When Ti2ZrTe4 (C2/m) is calculated with r²SCAN+rVV10, the plasma energy is 1.87 eV, the √⟨v_F²⟩ is 2.78 ×10⁵ m/s, the electrical resistivity times electron MFP is 41.1 ×10⁻¹⁶ Ω m², the minimum plasma frequency is 1.37 eV, the maximum Drude plasma frequency is 2.39 eV and the resistivity × MFP along the best axis is 24.6 ×10⁻¹⁶ Ω m².

We ran r2SCAN meta-GGA on GaCuY (Pnma) and found that its plasma energy is 3.66 eV, its √⟨v_F²⟩ is 4.42 ×10⁵ m/s, its electrical resistivity times electron MFP is 17.4 ×10⁻¹⁶ Ω m², its minimum plasma frequency is 3.35 eV, its maximum Drude plasma frequency is 4.20 eV and its resistivity × MFP along the best axis is 13.6 ×10⁻¹⁶ Ω m².